First-principles data

Task: estimate the PBEsol on HSE06 geometries result for Sb on Ge's site next to a vacancy of Ge in diamond-cubic Ge (Fd-3m) (at the measured lattice, charge 0, spin 1/2, about Cs symmetry, nucleus: Ge with 4 Ge at 2.45 to 2.47 Å, 2.47 Å from the atom with the most spin) (remark: another electronic state than HSE06's; the isotropic part lacks core polarization).
Answer: a$_{iso}$(⁷³Ge) 0.09 MHz and ⁷³Ge anisotropic hf coupling A$_{aniso}$ (A∥ = A$_{iso}$ + 2A_aniso) -0.42 MHz